First-principles data

compound & symmetry & method & energy of mixing from Na3MoO3F3 and Li3MoO3F3 in the R3 structure [meV/atom] \\
\hline
MoLi$_{2}$NaO$_{3}$F$_{3}$ & R3 & r²SCAN & -0.619 \\